DFT results

We ran r2SCAN+rVV10 on a polar Pca2_1 ZrO<sub>2</sub>(001) slab between the (110) faces of two molybdenum electrodes shorted together (8 cation planes thick, bcc Mo strained to fit the film, abrupt single-domain model, polarization counted from cubic fluorite, with 1/2 O removed for each outermost cation at its top interface, polarized toward the top interface, at the interface that the polarization points away from) (remark: not checked against measurements) and found that its distance from the film's outermost cations to the electrode's first plane is 2.78 Å, its buckling of the electrode's first plane is 0.28 Å, its Bader charge of the nearer half of the electrode is 3.01 e/nm², its mean Bader charge of the film's outermost O is -1.25 e and its greatest height of the film's O beyond its outermost cations is 1.49 Å.
When aqueous [CoBr(H2O)5]²⁺ (octahedral, singlet) is calculated with ωB97M-V/SMD//B3LYP-D4 with 12 explicit outer waters (remark: a species may have a lower form), the total intrinsic atomic orbital charge on the outer waters is 0.82 e.
We ran HISS on F substituting for the O of an O dangling bond backed by a single Si, near the a-SiO<sub>2</sub>/monolayer MoS<sub>2</sub> interface (0.5 Å into the amorphous SiO2 from interface 1) (remark: one site in one model; not checked against measurements) and found that its passivation reaction energy (negative if exothermic) exchanging atoms with F2 molecules and O2 molecules (Fermi level at mid-gap of monolayer MoS2) is -3.56 eV.
When an O vacancy near the interface of monoclinic ZrO<sub>2</sub> with its (001) face on amorphous SiO<sub>2</sub> (1.9 Å into the amorphous SiO2 from interface 2, at a site bonded to 2 Si) is calculated with DFT-r2SCAN (remark: one site in one model; a metastable level in HSE06; not converged with the cell's size; the same calculation in HSE06 missed its lab check), the transition level above valence band of monoclinic ZrO2 (+2/+1) is 3.47 eV.
When the band of the bend of CH bonded to two C (the 7th highest in wavenumber of 7 such; one mode per cell) at the reacting site after the step Si-H* + CoCp2 → Si-C5H5* + CoH(C5H5) on Si(100)-(2×1), with one H on each dimer atom (1.2 nm² cell) is calculated with rev-vdW-DF2 (remark: the product may have lower forms), the harmonic wavenumber is 691 cm-1.
When H_i defect in amorphous In-W oxide, cation ratio In:W = 14:1 (mean over samples) is calculated with HISS (remark: a learned potential made the glass; not checked against measurements; single trapped electrons weren't searched, and may be lower in hybrids), the transition level below conduction band (+1/-1, between each charge's most stable site, counting only the hydride at -1) is -0.84 eV.
When the reaction SiH3N(CH3)2* → SiH2N(CH3)2* + H* on Si-terminated tetragonal WSi2(112) precovered with 18.5 W per nm² (1.24 nm² cell) is calculated with optB88-vdW//rev-vdW-DF2 (remark: the same calculation in rev-vdW-DF2 missed its lab check on clean surfaces' barriers; a pose with a barely broken bond is lower; an adsorbed state may be short-lived; it may split as it lands; the saddle has no imaginary mode on a rigid slab; the layer is metastable), the activation barrier from the adsorbed reactant is 0.14 eV.
When He migration by the interstitial mechanism in VSi2 in P6222 (in the fastest direction, along [001], under 1 bar of He, as if the solution stayed dilute and no compound formed) is calculated with r2SCAN + harmonic transition-state theory (remark: not checked against measurements; rough, as the barrier is comparable to kT; reaching this path from the most stable site may cost more), the log10 of the permeability in atoms/(m s) (100 °C) is -56.9, the log10 of the permeability in atoms/(m s) (400 °C) is -24.3 and the log10 of the permeability in atoms/(m s) (800 °C) is -9.2.
When As<sub>Si</sub>-C<sub>O</sub> in quartz (silicon(IV) oxide) in P3<sub>2</sub>21 (net spin 2 μB at charge +3 and 1 μB at charge +2, in a metastable form at charge +2) is calculated with HISS (remark: it has rearranged away from the named sites; one charge is never the lowest (negative U); the same atoms are lower as another defect; the spin is unsure; the pair isn't bound at some charges; an unsure charge correction), the mass-weighted displacement ΔQ between the charge states (+3/+2) is 4.15 amu^½ Å and the largest displacement of an atom between the charge states (+3/+2) is 0.41 Å.
When a neutral N atom on P's site in H-covered, 2×2-reconstructed GaP(001) surface (one H on each dimer, 1.18 nm² cell) is calculated with r2SCAN+rVV10 (remark: this method missed its lab check), the segregation energy from the ninth atomic layer to the top atomic layer (a covered site) (negative if favourable) is -0.41 eV, the segregation energy from the ninth atomic layer to the top atomic layer (a threefold site next to one anion) (negative if favourable) is -0.20 eV, the segregation energy from the ninth atomic layer to the third atomic layer (negative if favourable) is -0.66 eV, the segregation energy from the ninth atomic layer to the fifth atomic layer (negative if favourable) is -0.02 eV and the segregation energy from the ninth atomic layer to the seventh atomic layer (negative if favourable) is -0.16 eV.
When the reactant complex of the gas-phase protolysis Sc(N(CH3)2)3 + N2H4 → Sc(N(CH3)2)2(NH2NH) + HN(CH3)2 (singlet) is calculated with ωB97X-D3(BJ), the entropy at 298 K and 1 bar relative to the separated reactants is -154.6 J/(mol K) and the total Hirshfeld charge on the first reactant's atoms is -0.24 e.
We ran r2SCAN+rVV10 on Ti(OiPr)4 adsorbed on bare rutile TiO2(110) (coverage 0.65 per nm², intact) (remark: at best metastable, as a reacted form is lower in r2SCAN+rVV10) and found that its deformation energy of the surface is 0.71 eV, its deformation energy of the adsorbate is 0.68 eV, its interaction energy of the deformed adsorbate and surface is -4.05 eV and its nonlocal dispersion term of the adsorption energy is -1.13 eV.
We ran r2SCAN ΔSCF on r2SCAN+rVV10 geometries on an N atom (bonded to 2 C and Hf; accepting an H bond from O; one of 4 alike) of intact adsorbed Hf(NEt2)4 on amorphous Al<sub>2</sub>O<sub>3</sub> with a surface OH density of 7.2 nm⁻² (coverage 0.45 per nm²) (remark: its lab check passed, but had no case like this; one small patch, and a learned potential made the glass; the surface is metastable, as it has a lower form; at best metastable, as a reacted form is lower) and found that its core-level N 1s binding energy (from the vacuum level of the adsorbate-free surface, calibrated to one measured line) is 401.75 eV.
When an In atom (bonded to 5 O; to 6 O without the defect; 2.72 Å from the defect) at an O vacancy (charge 0; the missing O was bonded to 2 In, 1 Ga and 1 Zn; nearest metals Zn at 1.5 Å, Ga at 1.6 Å, In at 2.7 Å, In at 2.7 Å and Zn at 3.2 Å) in a-In–Ga–Zn–O with cation ratio In:Ga:Zn = 2:1:2 is calculated with HSE06 on r2SCAN geometries (remark: such values missed their lab check, which had only other elements; a learned potential made the glass), the quadrupole coupling C_Q of ¹¹⁵In is -250 MHz.
When an O atom (bonded to 3 Al at 1.75 to 1.86 Å; 1.6 Å from the defect's centre; 2.2 Å into the amorphous Al2O3 from the interface) at an O vacancy (charge 0; 1.7 Å into the amorphous Al2O3 from the interface) in a stack of Al2O3 on cation-terminated In0.5Ga0.5As(001) is calculated with r2SCAN ΔSCF on HSE06 geometries (remark: atoms' shifts narrowly missed their lab check; one small model of the interface; the alloy is an ordered stand-in; includes a wider rearrangement of the stack; its carriers may lie in a trap of the stack's own), the core-level O 1s binding-energy shift (relative to the mean line inside the amorphous Al2O3 without the defect) is 1.04 eV.
We ran DFT-r2SCAN on an In atom (with a share of the trapped electrons; neighbours O at 2.12, 2.18, 2.25 and 2.41 Å; nearest metal In at 2.84 Å; 1.97 Å from the defect) at an O vacancy with one H 2.5 Å away (charge -1; as H on metal; the missing O was bonded to 4 In; the metals nearest to the vacant site are In at 1.9 Å, In at 2.0 Å, In at 2.5 Å, In at 2.7 Å and Ga at 3.6 Å) in low-density amorphous InGaZnO<sub>4</sub> (5.53 g/cm³) (remark: such values missed their lab check, which had only other elements; a learned potential made the glass; metals trap two of the electrons, and in HSE06 such forms are almost never as stable as charge +1; includes a lasting rearrangement of the glass) and found that its quadrupole coupling C_Q of ¹¹⁵In is -262 MHz and its field-gradient asymmetry η is 0.88.